DFT results

DFT-PBEsol predicts that As substituting for Se (next to 1 Ta and 2 W) in a sheet of TaWS2Se2 (1 in 12) has a N(E) within ~0.4 eV of E$_{F}$ of 0.474 states/eV per atom.

DFT-PBEsol predicts that the (10$\bar{1}$0) hexagonal Pd$_{3}$Ca$_{2}$Sb surface [P6$_{3}$/mmc] (film 14.5 angstroms in thickness) has a N(E) within ~0.2 eV of E$_{F}$ of 0.524 states/eV per atom.

EAM (force field) gives rhombohedral AlTa$_{6}$Ti$_{8}$ [R$\bar{3}$] a wavenumber of the lowest-lying optical phonon at the Brillouin zone centre (negative if imaginary) of 13.84 cm⁻¹.

DFT-PBEsol predicts that tetragonal Ni$_{4}$Ac$_{8}$Mg$_{4}$O$_{23}$N [P4mm] has a largest local magnetic moment (spin contribution) of 0.508 μ_B.

SevenNet-0 (machine-learned potential) gives rhombohedral NiCo$_{5}$Rh$_{2}$ [R3m] a Hill shear modulus of 69.52 GPa, an E$_{Hill}$ of 190.6 GPa, an elastic stiffness c11 of 370.2 GPa, an elastic stiffness c12 of 191.6 GPa, an elastic stiffness c13 of 166.8 GPa and an elastic stiffness c33 of 416.6 GPa.

r²SCAN+D3(BJ) gives hexagonal YKO$_{2}$ [P6$_{3}$/mmc] a V/N of 16 Å3/atom.

hybrid DFT (HSE06) predicts that rhombohedral RhCa$_{3}$Sr [R$\bar{3}$m] has a N(E) within ~0.4 eV of E$_{F}$ of 0.631 states/eV per atom.

DFT (LDA) gives an indium-on-germanium substitution in tetragonal Sc$_{4}$Ge$_{2}$O [I4/mmm] (sublattice concentration 1/10) (remark: doubtful: it includes the strain energy of another functional's geometry) a ΔE$_{sub}$ of 1.0 eV.

SG4 gives the (010) orthorhombic ordered Ta$_{0.5}$Nb$_{1.5}$C surface [Pmn2$_{1}$] (film 10.9 angstroms in thickness) a vacuum work function of 3.2 eV.

PET-OMAD-S (machine-learned potential) predicts that the (010) monoclinic Ba$_{2}$GeO$_{2}$Te$_{2}$ surface [P2$_{1}$/m] (film 9.6 angstroms in thickness) has a surface formation energy of 0.3 J m-2.

DFT-PBEsol predicts that a neutral phosphorus-site vacancy in hexagonal NaGeP [P6$_{3}$mc] (24-atom supercell, referenced to the pure elements) has a ΔE$_{f}$ of 1.7 eV.

DFT (r2SCAN) gives monoclinic ordered Sn$_{0.5}$Si$_{1.5}$GeC [Pm] a V/N of 16 Å3/atom.